Computed values

compound & space group & case & measured & theory & result \\
\hline
InAlO3 & C2/m & (100) surface, 12.6 Å film & - & DFT (PBE) & electron affinity 4.12 eV \\
CdI2-type tin diselenide & - & 2D sheet, number of layers: 4 & SnSe2 (P-3m1): electron affinity 5.18 eV (n-type) & rev-vdW-DF2 & electron affinity 5.57 eV \\
(1 0 0) BiNa₂O₄Sb surface & C2, No. 5 & film thickness 14.7 Å & - & hybrid DFT (HSE06) & ionization potential 6.25 eV \\
Mo2N & P63/mmc & (10-10) surface, 7.5 Å film & - & DFT (PBE) & density of states within about 0.2 eV of the Fermi level 0.683 states/eV per atom \\
AgAlSSe & Cc, No. 9 & - & - & DFT (PBE) & lowest optical phonon at the zone centre (negative if imaginary) 33.07 cm⁻¹ \\
Bi₂InSbTe₆ & Cm, No. 8 & 2D sheet, layer number N = 1 & - & PBE+D3(BJ) & calculated smallest direct gap 0.876 eV \\
SnGeO4 & P-421m & - & - & SevenNet-0+D3(BJ) (machine-learned potential) & volume 10.9 Å³/atom \\
W2MoSi6 & Fmmm & (001) surface, 13.7 Å film & - & DFT (r2SCAN) & work function 4.26 eV \\